Calculated properties

Q: What does rev-vdW-DF2 give for a neutral Ge_i center in Sc4GeCBi (space group P21/m) (28-atom cell)?
A: The density of states within about 0.4 eV of the Fermi energy is 0.512 states/eV per atom.